Fr2PdC2 in P-3m1, #164 by hybrid DFT (HSE06) → theoretical least direct gap 2.53 eV, theoretical band gap with spin-orbit coupling 2.45 eV, theoretical least direct gap with spin-orbit coupling 2.45 eV
Ba3Fe3N5 in P-1, #2 by DFT (r2SCAN) → volume 16.9 Å³ per atom
LuFe4B in P6/mmm by DFT (r2SCAN) → mean Bader basin volume (Lu) 14.0 Å³, mean Bader basin volume (Fe) 13.2 Å³, mean Bader basin volume (B) 9.6 Å³
CaAg2InCl8 in P2/m, #10 by r2SCAN+rVV10 → hole mass (along b) 2.5 m_e, hole mass (at 5° from [101]) 5.2 m_e
Mg2Pd6BAs in P-1, #2 by DFT (r2SCAN) → states at the Fermi level per eV per atom of its element (Pd 4d) 0.23, states at the Fermi level per eV per atom of its element (B 2p) 0.32, states at the Fermi level per eV per atom of its element (As 4s) 0.057, states at the Fermi level per eV per atom of its element (As 4p) 0.64
LaMg2In2 in I4/mmm, #139 by DFT (r2SCAN) → mean Bader basin volume (La) 27.2 Å³, mean Bader basin volume (Mg) 8.7 Å³, mean Bader basin volume (In) 44.4 Å³
LaYIn in P63/mmc, #194 by DFT (r2SCAN) → interband ε2 (0.5 eV) 34, interband ε2 (0.75 eV) 36, interband ε2 (1 eV) 29, interband ε2 (1.25 eV) 26, interband ε2 (1.5 eV) 19, interband ε2 (2 eV) 19
Rb2UO2Cl4·2H2O in P-1 by DFT (r2SCAN) → hole mass (at 9° from a) 2.1 m_e, hole mass (at 11° from the normal to the ac plane) 5.8 m_e, hole mass (at 4° from the normal to the ab plane) 20 m_e